Simulation summary

* BaAu2GeSe4 in I222, (001) surface, ending in AuSe2 over BaGe, from the bulk band edges: r2SCAN+rVV10 E_vac − E_VBM 4.9 eV
* lanthanum yttrium oxide LaYO3 in Ibca, (011) surface plane, top layer O, then Y, from the bulk band edges: r²SCAN E_vac − E_VBM 4.8 eV
* Ruddlesden-Popper SrLa2Al2O7 (101) surface in I4/mmm, top layer O, then La, from the bulk band edges: r²SCAN E_vac − E_VBM 4.2 eV
* Hg2CdSeS2 (110) surface in Cmc21, top layer HgCdSeS, then Hg2S2, from the bulk band edges: r2SCAN+rVV10 E_vac − E_VBM 5.8 eV
* barium bismuth oxide Ba4Bi2O9 in P-1, (10-2) surface plane, top layer O, then Ba2Bi4O8, from the bulk band edges: r²SCAN E_vac − E_VBM 5.0 eV
* NbMn2P12 in C2/c, (001) surface, ending in P over Mn, from the bulk band edges: r²SCAN E_vac − E_VBM 5.0 eV
* HgCd4Te5 in R3m, (11-20) surface, ending in HgCd4Te5 over HgCd4Te5, from the bulk band edges: HSE06 E_vac − E_VBM 5.6 eV
* orthorhombic Ca2Si (101) surface in Pnma, top layer CaSi, then Ca, from the bulk band edges: HSE06 E_vac − E_VBM 3.2 eV
* MgCd2ZnSe4 in I-4, (001) surface, ending in Mg (out of MgCd) over 2 Se, from the bulk band edges: r2SCAN+rVV10 E_vac − E_VBM 7.3 eV
* Ag2CdZn3Ga2S8 (011) surface in P1, top layer AgS, then CdS, from the bulk band edges: r²SCAN E_vac − E_VBM 6.1 eV
* cesium mercury chloride CsHg5Cl11 in C2/m, (110) surface plane, top layer Cl, then HgCl, from the bulk band edges: r2SCAN+rVV10 E_vac − E_VBM 7.5 eV
* Na3Mn2SbO6 (131) surface in C2/m, top layer O, then Na3Mn2SbO4, from the bulk band edges: HSE06 E_vac − E_VBM 4.6 eV